| crystal | symmetry | theory | result |
|---|---|---|---|
| Ag₆InSn | Pmm2, no. 25 | r2SCAN+D3(BJ)-ATM | N(E) within ~0.4 eV of E_F 0.284 states/eV per atom |
| MnFeNi₂Pt₄ | I4/mmm, no. 139 | PET-OMat-S (machine-learned potential) | atomic volume 13.8 Å^3/atom |